Simulation summary

| Compound | Case | Functional | Remark | Result |
|---|---|---|---|---|
| otherwise clean (11-20)-oriented InN surface | reaction NH3(g) + Cl* → NH2* + HCl(g) (exchange with a surface group; the molecule's H atom bonds to the surface group's Cl atom, and the rest of the molecule stays on the surface) at a surface In atom, a neighbouring N bears H, 1.40 nm² cell | rev-vdW-DF2//r²SCAN+rVV10 | not checked against measurements; the reference surface relaxed to a lower form; the surface rearranged as it relaxed | adsorption energy before reaction (negative if bound) -1.59 eV; reaction energy (from the separated reactants to the separated products) 1.19 eV |
| bare Ag(111) | reaction H2O → OH* + H* (dissociative adsorption), 1.15 nm² cell | rev-vdW-DF2//r²SCAN+rVV10 | not checked against measurements | adsorption energy before reaction (negative if bound) -0.24 eV; reaction energy (from the separated reactants to the product) 1.09 eV; reaction energy (from the separated reactants to the product, at the best site found) 0.66 eV |
| H-covered Si(001)-2×1 | reaction GeH3SiH3(g) + H* → GeH3* + SiH4(g) (exchange with a surface group; the molecule's Ge atom gives one of its own H atoms to the leaving group, and takes the surface's) at a surface Ge atom next to Si, 2.36 nm² cell | HSE06-D3(BJ)//r²SCAN+rVV10 with a ωB97M-V cluster correction | not checked against measurements | adsorption energy before reaction (negative if bound) -0.50 eV; reaction energy (from the separated reactants to the separated products) -0.51 eV; reaction energy (from the separated reactants to the adsorbed products, before desorption) -0.80 eV; desorption energy of the gaseous product 0.29 eV |
| β-Si3N4(0001) with 6.0 NH2 and 6.0 NH per nm² | reaction N-H* + FeCp2 → N-Fe(C5H5)* + CpH (first ligand exchange), 1.50 nm² cell | r²SCAN+rVV10 | not checked against measurements | adsorption energy before reaction (negative if bound) -0.54 eV; reaction energy (from the separated reactants to the separated products) 1.84 eV; reaction energy (from the separated reactants to the separated products, at the best site found) 1.46 eV; reaction energy (from the separated reactants to the adsorbed products, before desorption) 1.22 eV; desorption energy of the gaseous product 0.62 eV |
| hydroxylated m-HfO2(001) (7.6 bridging OH nm⁻²) | reaction O-H* + AlEt3 → O-AlEt2* + C2H6 (first ligand exchange), 1.06 nm² cell | r²SCAN+rVV10 | not checked against measurements | adsorption energy before reaction (negative if bound) -2.03 eV; reaction energy (from the separated reactants to the separated products) -2.44 eV; reaction energy (from the separated reactants to the separated products, at the best site found) -3.47 eV; reaction energy (from the separated reactants to the adsorbed products, before desorption) -2.70 eV; desorption energy of the gaseous product 0.26 eV |
| otherwise clean (110)-oriented AlSb surface | reaction AsH2C(CH3)3(g) + CH3* → AsHC(CH3)3* + CH4(g) (exchange with a surface group; the molecule's H atom bonds to the surface group's C atom, and the rest of the molecule stays on the surface) at a surface Al atom, a neighbouring Sb bears H, 1.61 nm² cell | HSE06-D3(BJ)//r²SCAN+rVV10 | not checked against measurements | adsorption energy before reaction (negative if bound) -1.54 eV; reaction energy (from the separated reactants to the separated products) -1.03 eV; reaction energy (from the separated reactants to the adsorbed products, before desorption) -1.31 eV; desorption energy of the gaseous product 0.29 eV |
| hydroxylated α-Al2O3(0001), with 15.3 bridging OH per nm² | reaction O-Ti(OiPr)3* + H2O → O-Ti(OH)(OiPr)2* + iPrOH (co-reactant's ligand exchange; following O-H* + Ti(OiPr)4 → O-Ti(OiPr)3* + iPrOH; the grafted Ti is bonded to one O and two OH of the surface), 1.37 nm² cell | r²SCAN+rVV10 | not checked against measurements | adsorption energy before reaction (negative if bound) -0.82 eV; reaction energy (from the separated reactants to the separated products) 0.33 eV; reaction energy (from the separated reactants to the separated products, at the best site found) 0.23 eV; reaction energy (from the separated reactants to the adsorbed products, before desorption) -0.39 eV; desorption energy of the gaseous product 0.72 eV |
| (10-10) α-quartz SiO2 bearing 7.6 vicinal OH groups per nm² | etch step (*O)Si(OH)3 + H2O(g) → *OH + Si(OH)4(g) (H2O breaking the last Si-O back bond; once the site has reacted with 2 H2O), 1.31 nm² cell | HSE06-D3(BJ)//r²SCAN+rVV10 | not checked against measurements | adsorption energy before reaction (negative if bound) -0.77 eV; reaction energy (from the separated reactants to the separated products) 0.82 eV; reaction energy (from the separated reactants to the adsorbed products, before desorption) -0.21 eV; desorption energy of the gaseous product 1.03 eV |